Calculated properties

At the PET-OMat-S (machine-learned potential) level, the neutral Co vacancy in Zr4CoGa (P4/mcc, tetragonal) (24-atom cell, μ_i = μ_i(pure element)) shows a defect formation energy of 2.04 eV.
At the GGA-PBEsol level, the neutral F vacancy (site 1 of 3) in Ag5InF8 (C2/m, monoclinic) (28-atom cell, μ_i = μ_i(pure element)) shows a defect formation energy of 3.18 eV.